Simulation summary

Task: estimate the HSE06 result for an O-vacancy–2H complex near the interface of a HfO₂ overlayer on Si(001) (in amorphous HfO₂, 1.1 Å from interface 1, where the upper (001) face of Si meets HfO₂) (remark: one site in one model; not checked against measurements).
Answer: binding energy (positive if bound) relative to 2 separate atoms of interstitial H 6.9 Å into the amorphous HfO2 (Fermi level at the VBM of Si) 0.55 eV, binding energy (positive if bound) relative to 2 separate atoms of interstitial H 6.9 Å into the amorphous HfO2 (Fermi level at mid-gap of Si) 0.55 eV and binding energy (positive if bound) relative to 2 separate atoms of interstitial H 6.9 Å into the amorphous HfO2 (Fermi level at the CBM of Si) 0.85 eV